## Ti4Mo [I4/m, tetragonal]
MS1 results
density of states within about 0.2 eV of the Fermi level: 1.513 states/eV per atom

## LiCd2InTe4 [I-42m, tetragonal], Si atom occupying an In lattice site, 1 of 4 replaced
r²SCAN results
remark: doubtful
substitution energy: 2.14 eV

## MnRu2Sn [Fm-3m], (110) surface, 8.7 Å film
r²SCAN results
remark: not the ground state
density of states within about 0.2 eV of the Fermi level: 0.849 states/eV per atom
spin polarisation near the Fermi level: 51.73 %
largest spin moment on one atom: 4.000 μB

## BaCa2MgSe4 [Cmcm], I substituting for Se (next to 2 Mg), 12.5% I
r²SCAN results
net spin moment of the cell: 0.955 μB
largest spin moment on one atom: 0.184 μB

## Pd2BiO4 [P-1, triclinic], Sn atom occupying a Bi lattice site, 1 of 4 replaced
r²SCAN results
lattice constant a: 5.644 Å
lattice constant b: 6.061 Å
lattice constant c: 6.442 Å
mean distance from the doped site to its 7 nearest neighbours: 2.449 Å
change in volume per atom: -1.355 %

## (1 1 0) AgP3O8 surface [C2/m, monoclinic], 8.2 Å thick layer
HSE results
surface energy: 0.01 J/m2

## (10-10) RbNiBr3 surface [P6_3/mmc, hexagonal], 18.8 Å thick layer
HSE results
remark: not the ground state
surface energy: 0.08 J/m2

## VCr3Al5 [Imm2, orthorhombic]
r²SCAN results
remark: doubtful
net moment: 0.81 μB/atom

## C54-TiSi2, K atom occupying a Ti lattice site, 25% K substitution
HISS results
density of states within about 0.4 eV of the Fermi level: 0.314 states/eV per atom

## La2Ru2Al [Immm, orthorhombic], neutral Al vacancy, calculated in a cell of 35 atoms
HSE results
density of states within about 0.4 eV of the Fermi level: 0.452 states/eV per atom

## Zr2Sn2S7Se [Pm, monoclinic]
vdW-DF2 results
remark: doubtful: the gap is so narrow that the bands may be crossed or inverted
calculated smallest direct gap: 0.145 eV

## Ba2Ir3O9 [I23, cubic], P atom occupying an O lattice site (site 2 of 2), 1 of 18 replaced
HSE results
density of states within about 0.4 eV of the Fermi level: 0.238 states/eV per atom

## HfPd4Te5Se5 [P3m1, trigonal]
LDA results
density of states within about 0.4 eV of the Fermi level: 0.436 states/eV per atom

## CV2 [P-3m1], Fe substituting for V, 1 in 18
GGA-PBEsol results
density of states within about 0.4 eV of the Fermi level: 0.628 states/eV per atom

## (0 1 0) CoPTe surface [Pca2_1, orthorhombic], 11.6 Å thick layer
r²SCAN results
mean distance to the nearest neighbour: 2.327 Å
distance between the film's outermost nuclei: 10.30 Å
shortest distance between two atoms: 2.197 Å

## TaV2Pt [Ama2, orthorhombic]
MACE-MPA-0 (machine-learned potential) results
shear modulus (Hill average): 95.74 GPa
Young's modulus (Hill average): 251.3 GPa
highest zone-centre vibration of the computed cell: 245.5 cm⁻¹
energy of mixing from V3Pt and Ta3Pt in the Pm-3n structure: 8.822 meV/atom
Poisson's ratio (Hill average): 0.313
longitudinal speed of sound in a polycrystal: 5.207 km/s

## MnPd2Sn [Fm-3m], Ga substituting for Sn, 1 in 8
PBEsol+DMFT results
largest lasting moment of a d shell in the paramagnet: 3.950 μB
largest instantaneous moment of a d shell: 4.027 μB

## CaV2O5 [P2_1/m, monoclinic], Pb atom occupying a vanadium lattice site, 1 of 8 replaced
HSE results
calculated widest gap near the Fermi level: 1.469 eV
calculated gap between filled and empty levels: 1.469 eV
net spin moment of the cell: 3 μB
largest spin moment on one atom: 0.778 μB

## HfTaNi6 [P-6m2, hexagonal], neutral Ni vacancy (site 2 of 2), calculated in a cell of 24 atoms
GGA-PBEsol results
density of states within about 0.4 eV of the Fermi level: 0.503 states/eV per atom

## CdSe [Fm-3m], Y substituting for Cd, 1 in 16
BEEF-vdW results
remark: doubtful: it includes the strain energy of another functional's geometry
substitution energy: -3.80 eV

## Mn7Fe [Fm-3m]
TM results
remark: doubtful
density of states within about 0.4 eV of the Fermi level: 1.288 states/eV per atom
spin polarisation near the Fermi level: 11.12 %
largest spin moment on one atom: 1.802 μB

## (1 0 0) Mg2Cd3Se2Te3 surface [Imm2, orthorhombic], 4.5 Å thick layer
GGA-PBEsol results
surface energy: 0.28 J/m2

## (1 0 0) BaVNiAs2 surface [I-4m2, tetragonal], 5.9 Å thick layer
GGA-PBEsol results
calculated band gap: 0.00 eV

## Mg5Hf3 [P4/mmm]
HSE results
calculated band gap: 0.00 eV